DFT results

With r²SCAN on r²SCAN+rVV10 geometries, we obtain for a surface N atom (bonded to 2 H, and to C of the adsorbate; 1.8 Å above the adsorbate-free surface's top heavy atom) beside reacted HCHO (turned into CH4NO (with NH2 from the slab, on Si)) on Si3N4(0001) (β phase, NH2: 6.0 nm⁻², NH: 6.0 nm⁻²) (surface concentration Γ = 0.67 nm⁻²) (remark: other products may be lower) a Bader charge of N (ground state) of -1.20 e and a Bader charge of N (with the core hole, counting its charge) of -1.22 e.
Calculations on Y replacing Al (YAl) in w-aluminum nitride (charge 0, atom: N with 3 Al at 1.85 to 1.86 Å and 1 Y at 2.16 Å, 2.2 Å from the defect) with DFT (r2SCAN) yield a Bader charge of N (ground state) of -2.27 e and a change in the Bader charge of N (from the perfect crystal) of 0.13 e.
Calculations on an N atom (in C6H18HfN3; bonded to 2 H and Hf; accepting an H bond from O) of the adsorbed product of the step O-Hf(NEtMe)3* + NH3 → O-Hf(NH2)(NEtMe)2* + HNEtMe (earlier: Hf(NEtMe)4 binds at O-H and loses NEtMe as HNEtMe) on SiO2(101) (α-cristobalite, single SiOH: 4.9 nm⁻²) (surface concentration Γ = 0.61 nm⁻²) with r²SCAN on r²SCAN+rVV10 geometries (remark: the product may have lower forms) yield a Bader charge of N (ground state) of -1.40 e, a Bader charge of N (with the core hole, counting its charge) of -1.30 e and an adsorbate's gain of Bader electrons with the core hole (which overstates the charge transfer) of 0.15.
Calculations on a vacancy–F defect pair (VGa–FN) in hexagonal gallium nitride (q = -1) with DFT (r2SCAN) yield a Bader charge of N (mean over 2 atoms 3.9 Å from the defect's centre) of -1.61 e and a Bader charge of Ga (mean over 2 atoms 4.1 Å from the defect's centre) of 1.61 e.
Calculations on an N atom (bonded to 2 H and N) of intact adsorbed N2H4 on Ru(0001), with a full layer of H in fcc hollows (coverage 0.99 per nm²) with r²SCAN on r²SCAN+rVV10 geometries yield a Bader charge of N (ground state) of -0.75 e, a Bader charge of N (with the core hole, counting its charge) of -0.94 e and an adsorbate's gain of Bader electrons with the core hole (which overstates the charge transfer) of 0.44.